First-principles data

When a chlorine atom occupying a carbon lattice site (ClC) in rhombohedral trinickel carbide (12.5% Cl) is calculated with PBEsol+U, the density of states within about 0.4 eV of the Fermi level is 0.402 states/eV per atom.
When In substituting for Al in Nb2Cr3Al (R-3m) (1 in 4) is calculated with HSEsol, the density of states within about 0.4 eV of the Fermi level is 0.428 states/eV per atom.
We ran r2SCAN on a germanium atom occupying a silicon lattice site (GeSi) in Bi2Si2O7 (No. 12) (1 in 6) and found that its substitution energy is 3.68 eV.
When the (010) face of Fe5Sn (No. 12) (8.2 Å film) is calculated with HSE06, the work function is 4.38 eV.